{"compound": "tetragonal BaTiO3(001) film (space group P4mm) between two short-circuited RuO2-terminated SrRuO3(001) electrodes", "system": "17 cation planes thick, ending in BaO, cubic perovskite SrRuO3 strained to fit the film, abrupt single-domain model, with Sr in place of all the outermost cations at its top interface, polarized away from the top interface", "method": "RPBE on r2SCAN+rVV10 geometries", "remark": "not checked against measurements; sensitive to spin; a band edge may be pinned at the Fermi level", "out-of-plane electric field in the film (negative if it opposes the polarization) [MV/cm]": -2.3}
{"compound": "Pt(001)/P4mm-PbTiO3(001)/Pt(001) junction in short circuit", "system": "17 cation planes thick, ending in TiO2, fcc Pt strained to fit the film, abrupt single-domain model, with Hf in place of all the outermost cations at its top interface, polarized toward the top interface", "method": "PBEsol on r2SCAN+rVV10 geometries", "remark": "not checked against measurements; a band edge may be pinned at the Fermi level", "out-of-plane electric field in the film (negative if it opposes the polarization) [MV/cm]": 1.6}
{"compound": "short-circuited capacitor of tetragonal P4mm KNbO3(001) with TiN(001) electrodes", "system": "17 cation planes thick, ending in NbO2, rock-salt TiN strained to fit the film, abrupt single-domain model", "method": "LDA on r2SCAN+rVV10 geometries", "remark": "not checked against measurements; the electrode is strained by up to 6.0%; sensitive to the k-mesh; carriers spilled into the film in r2SCAN+rVV10, so barriers and fields reflect a pinned band edge, not the interface", "out-of-plane electric field in the film (negative if it opposes the polarization) [MV/cm]": -0.1}
{"compound": "shorted capacitor of wurtzite Al0.67Sc0.33N (0001) on Pt(111) and under Ti-ended TiN(111)", "system": "8 cation planes thick, ordered alloy with zigzag chains of the rarer cation, fcc Pt and rock-salt TiN strained to fit the film, abrupt single-domain model, polarized toward the top interface", "method": "RPBE on r2SCAN+rVV10 geometries", "remark": "not checked against measurements; the top electrode is strained by up to 5.6%", "out-of-plane electric field in the film (negative if it opposes the polarization) [MV/cm]": -0.7}
{"compound": "polar o-phase (Pca21) HfO2 (001) layer between two grounded Si-terminated CoSi2 (001) contacts", "system": "t_FE = 8 cation layers, CoSi2 (fluorite type) strained to match the FE, single domain, abrupt electrode/FE interfaces, P = 0 for cubic fluorite", "method": "RPBE on r2SCAN+rVV10 geometries", "remark": "not checked against measurements; the electrode is strained by up to 5.6%", "out-of-plane electric field in the film (negative if it opposes the polarization) [MV/cm]": -0.6}
{"compound": "Al(111)/wz-Al0.67Sc0.33N(0001)/Al(111) heterostructure under short-circuit conditions", "system": "8 cation planes thick, ordered alloy with zigzag chains of the rarer cation, fcc Al strained to fit the film, abrupt single-domain model, with 1/3 H added for each outermost cation at its top interface, polarized toward the top interface", "method": "PBEsol on r2SCAN+rVV10 geometries", "remark": "not checked against measurements; an electrode reconstructed", "out-of-plane electric field in the film (negative if it opposes the polarization) [MV/cm]": 0.2}
{"compound": "Pt(110)/wz-AlN(0001)/Pt(110) heterostructure under short-circuit conditions", "system": "8 cation layers thick, fcc Pt strained to match the film, abrupt interfaces, single domain", "method": "PBEsol on r2SCAN+rVV10 geometries", "remark": "not checked against measurements; an electrode reconstructed", "out-of-plane electric field in the film (negative if it opposes the polarization) [MV/cm]": -0.8}
{"compound": "wurtzite-type GaN(0001) capacitor with Nb-terminated NbN(111) electrodes at zero bias", "system": "8 cation layers thick, rock-salt NbN strained to match the film, single domain", "method": "r2SCAN+rVV10", "remark": "not checked against measurements; an interface reacted; a band edge is near the Fermi level in r2SCAN+rVV10, so carriers may spill into the film", "out-of-plane electric field in the film (negative if it opposes the polarization) [MV/cm]": -2.6}
{"compound": "short-circuited Cu(111)/HfO2(111)/Cu(111) capacitor with the film in the ferroelectric Pca2_1 phase", "system": "single-domain film of 6 cation layers, sharp interfaces, fcc Cu electrodes strained to the film lattice, P relative to cubic fluorite", "method": "PBEsol on r2SCAN+rVV10 geometries", "remark": "not checked against measurements; the electrode is strained by up to 6.2%; an electrode reconstructed", "out-of-plane electric field in the film (negative if it opposes the polarization) [MV/cm]": -1.1}
{"compound": "wurtzite-type AlN(0001) capacitor with Ti-terminated TiN(111) electrodes at zero bias", "system": "sharp-interface monodomain model, 6 cation planes, TiN (NaCl prototype, Fm-3m) strained to the film's in-plane cell", "method": "TASK on r2SCAN+rVV10 geometries", "remark": "not checked against measurements; the film is so thin that its interfaces distort its middle; sensitive to spin", "out-of-plane electric field in the film (negative if it opposes the polarization) [MV/cm]": 3.6}
{"compound": "a shorted capacitor of wurtzite Al0.67Sc0.33N (0001) between Ti-ended TiN(111) electrodes", "system": "16 cation planes thick, ordered alloy with zigzag chains of the rarer cation, rock-salt TiN strained to fit the film, abrupt single-domain model", "method": "RPBE on r2SCAN+rVV10 geometries", "remark": "not checked against measurements; the electrode is strained by up to 5.6%", "out-of-plane electric field in the film (negative if it opposes the polarization) [MV/cm]": 2.7}
{"compound": "tetragonal PbZr0.5Ti0.5O3(001) film (space group P4mm) between two short-circuited SrO-terminated SrMoO3(001) electrodes", "system": "17 cation planes thick, ending in (Zr,Ti)O2, ordered alloy, cubic perovskite SrMoO3 strained to fit the film, abrupt single-domain model", "method": "r2SCAN+rVV10", "remark": "not checked against measurements; carriers spilled into the film in r2SCAN+rVV10, so barriers and fields reflect a pinned band edge, not the interface", "out-of-plane electric field in the film (negative if it opposes the polarization) [MV/cm]": -5.5}
{"compound": "a shorted capacitor of wurtzite Zn0.67Mg0.33O (0001) between N-ended NbN(111) electrodes", "system": "8 cation planes thick, ordered alloy with zigzag chains of the rarer cation, rock-salt NbN strained to fit the film, abrupt single-domain model", "method": "PBEsol on r2SCAN+rVV10 geometries", "remark": "not checked against measurements; an electrode reconstructed; a band edge is near the Fermi level in r2SCAN+rVV10, so carriers may spill into the film", "out-of-plane electric field in the film (negative if it opposes the polarization) [MV/cm]": 0.9}
{"compound": "a shorted capacitor of tetragonal (P4mm) PbTiO3 (001) between SrO-ended SrRuO3(001) electrodes", "system": "17 cation planes thick, ending in TiO2, cubic perovskite SrRuO3 strained to fit the film, abrupt single-domain model, with Zr in place of all the outermost cations at its top interface, polarized toward the top interface", "method": "PBEsol on r2SCAN+rVV10 geometries", "remark": "not checked against measurements; sensitive to spin; a band edge is near the Fermi level in r2SCAN+rVV10, so carriers may spill into the film", "out-of-plane electric field in the film (negative if it opposes the polarization) [MV/cm]": -4.2}
{"compound": "Au(001)/P4mm-BaTiO3(001)/Au(001) junction in short circuit", "system": "17 cation planes thick, ending in TiO2, fcc Au strained to fit the film, abrupt single-domain model", "method": "RPBE on r2SCAN+rVV10 geometries", "remark": "not checked against measurements; sensitive to the k-mesh; carriers spilled into the film in r2SCAN+rVV10, so barriers and fields reflect a pinned band edge, not the interface", "out-of-plane electric field in the film (negative if it opposes the polarization) [MV/cm]": -0.5}
{"compound": "a shorted capacitor of polar (Pca21) Hf0.5Zr0.5O2 (001) between Mo(110) electrodes", "system": "8 cation planes thick, ordered alloy, bcc Mo strained to fit the film, abrupt single-domain model, polarization counted from cubic fluorite, with 1/2 O removed and 1/2 F added for each outermost cation at its top interface, polarized toward the top interface", "method": "TASK on r2SCAN+rVV10 geometries", "remark": "not checked against measurements", "out-of-plane electric field in the film (negative if it opposes the polarization) [MV/cm]": -0.6}